{"formula": "WSi2 (C11b) (211) twin boundary with Al on Si sites", "case": "substituting for Si 3.4 Å from the boundary plane, one solute atom per 0.85 nm²", "xc": "r2SCAN", "remark": "not checked against measurements", "E_seg relative to a substitutional site in bulk WSi2 (negative if bound) [eV]": 0.11}